{"formula": "MgSiO3", "sg": "R3c", "xc": "PET-OMat-S (machine-learned potential)", "bulk modulus B_0 [GPa]": 214, "lab value": "MgSiO3 (perovskite, Pnma): bulk modulus 247 GPa"}
{"formula": "Ca2CoO3", "sg": "P-3m1", "xc": "PET-OMat-S (machine-learned potential)", "bulk modulus B_0 [GPa]": 119}
{"formula": "MgScPtZn", "sg": "F-43m", "xc": "LDA", "bulk modulus B_0 [GPa]": 117}
{"formula": "CaGaInS4", "sg": "P4/nbm", "xc": "SevenNet-0 (machine-learned potential)", "bulk modulus B_0 [GPa]": 35}
{"formula": "Sc4AsTe3", "sg": "Cmmm", "xc": "r2SCAN", "bulk modulus B_0 [GPa]": 71}
{"formula": "Mg2Cd2SeTe3", "sg": "Amm2", "xc": "PBEsol", "bulk modulus B_0 [GPa]": 40}
{"formula": "ordered InP0.4As0.6", "sg": "I-4m2", "xc": "r2SCAN", "bulk modulus B_0 [GPa]": 62}
{"formula": "Li2CdGeSe2Te2", "sg": "Fmm2", "xc": "PBEsol", "bulk modulus B_0 [GPa]": 32}
{"formula": "RbLi2OCl", "sg": "P4/mmm", "xc": "PBEsol", "bulk modulus B_0 [GPa]": 33}
{"formula": "NiCoAl", "sg": "Cmcm", "xc": "r2SCAN", "bulk modulus B_0 [GPa]": 180}
{"formula": "HgSiF6", "sg": "R-3", "xc": "PET-MAD-S 1.6 (machine-learned potential)", "bulk modulus B_0 [GPa]": 31}
{"formula": "ordered GaSi0.25Ge0.75P", "sg": "Cm", "xc": "PET-MAD-S 1.6 (machine-learned potential)", "bulk modulus B_0 [GPa]": 76}